DFT results

[PET-MAD-S 1.6 (machine-learned potential)] LaAuSn (F-43m, No. 216), (110)-oriented surface, t_film = 7.3 Å: surface energy σ = 1.06 J m-2
[PBEsol] RhGe (Pnma, No. 62), (001)-oriented surface, t_film = 9.7 Å: surface energy σ = 1.81 J m-2
[PBEsol] MnAuAg (I4mm, No. 107), (110)-oriented surface, t_film = 11.8 Å: surface energy σ = 1.24 J m-2
[SevenNet-0 (machine-learned potential)] γ-MnO2 (C2/m), (001) surface, 10.5 Å film (remark: not the ground state): surface energy σ = 0.55 J m-2
[LDA] MgTiN2 (R-3m, No. 166), (10-10)-oriented surface, t_film = 5.2 Å (remark: doubtful: it includes the strain energy of another functional's geometry): surface energy σ = 3.11 J m-2
[HSE06] AgCu3 (P4/mmm), (110) surface, 5.7 Å film (remark: doubtful: it includes the strain energy of another functional's geometry): surface energy σ = 1.16 J m-2
[BEEF-vdW] Nb2Ru3In (P4/mmm, No. 123), (110)-oriented surface, t_film = 4.5 Å (remark: doubtful: it includes the strain energy of another functional's geometry): surface energy σ = 1.77 J m-2
[r2SCAN] TaRh2 (Pnma, No. 62), (001)-oriented surface, t_film = 8.2 Å: surface energy σ = 2.41 J m-2
[r2SCAN] Nb4Pt (Fmmm), (100) surface, 3.4 Å film: surface energy σ = 2.51 J m-2
[HSE06] CdSn4Te5 (I4/mmm, No. 139), (001)-oriented surface, t_film = 15.5 Å (remark: doubtful: it includes the strain energy of another functional's geometry): surface energy σ = 0.18 J m-2
[r2SCAN] TiSn2 (Fddd), (010) surface, 7.3 Å film: surface energy σ = 0.95 J m-2
[r2SCAN] PdNi5 (P-6m2, No. 187), (11-20)-oriented surface, t_film = 3.8 Å: surface energy σ = 2.03 J m-2
[r2SCAN] H2PbAlO2F3 (P-1, No. 2), (010)-oriented surface, t_film = 11.6 Å: surface energy σ = 0.56 J m-2
[PET-OMat-S (machine-learned potential)] Hf2TiC2 (C2/m), (001) surface, 11.7 Å film: surface energy σ = 1.79 J m-2
[r2SCAN+rVV10] VW2Si6 (Immm, No. 71), (010)-oriented surface, t_film = 11.7 Å (remark: doubtful: it includes the strain energy of another functional's geometry): surface energy σ = 2.84 J m-2
[r2SCAN] MgZn2 (C2/c, No. 15), (001)-oriented surface, t_film = 12.1 Å: surface energy σ = 0.52 J m-2